Compound & Space group & Case & Theory & Remark & Result \\
\hline
CuMgAs & #186 & - & LAK & doubtful: it includes the strain energy of another functional's geometry & formation energy -0.35 eV/atom \\
SrNbO$_{2}$ & #166 & - & DFT (PBEsol) & - & density 6.927 g/cm3; average nearest-neighbour interatomic distance 2.290 Å; a-axis length 3.232 Å; c lattice constant 16.89 Å; avg. NN distance at the Nb site (6 neighbors) 2.239 Å \\
Sn$_{2}$Pb$_{2}$CGe$_{3}$ & #25 & - & r2SCAN meta-GGA & - & formation energy 0.50 eV/atom \\
Ir3Ni3Ge2Si & P-62m & - & DFT (PBEsol) & - & mean atomic volume 12.6 A^3/atom \\
MgLaCu2 & Fm-3m & +2.4% biaxial strain in the (111) plane & DFT (PBEsol) & without LO-TO splitting & highest optical phonon frequency at Γ 238 1/cm \\
Al4HfTiO10 & Amm2 & - & HSE06+BSE & - & binding energy of the lowest zero-momentum exciton 1.300 eV; spectral position of the lowest-energy bright exciton 4.273 eV; index of refraction n at a wavelength of 589 nm accounting for electron-hole attraction 1.966 \\
WCoIr & #44 & - & HISS & doubtful: it relaxed to a cell whose proportions differ from the given one's by over 8% & density of states within about 0.2 eV of the Fermi energy 0.412 states/eV per atom; spin polarization near E$_{F}$ -5.52 %; maximum local spin moment 1.952 Bohr magnetons \\
Bi1 Na1 O6 Sc2 & R3 & - & r2SCAN+D3(BJ)-ATM & - & static dielectric constant 13.9 \\